{"formula": "ZrScZn4", "sg": "P63mc", "xc": "r2SCAN", "density [g/cm³]": 6.683, "mean distance to the nearest neighbour [Å]": 2.702, "lattice constant a [Å]": 5.224, "lattice constant c [Å]": 8.361, "mean distance from the Zr site to its 16 nearest neighbours [Å]": 3.072}
{"formula": "triclinic NaAgTa2N4", "sg": "P1", "case": "at 4 GPa", "xc": "CHGNet 0.3.0 (machine-learned potential)", "volume [Å³/atom]": 14.9}
{"formula": "orthorhombic Au9CuAg2", "sg": "Cmmm", "case": "at 16 GPa", "xc": "r2SCAN+SOC", "density of states within about 0.4 eV of the Fermi level [states/eV per atom]": 0.254}
{"formula": "Sn2As2Se5", "sg": "P-3m1", "case": "+1.5% shear strain between [1-100] and [0001]", "xc": "HSE03", "calculated smallest direct gap [eV]": 0.516}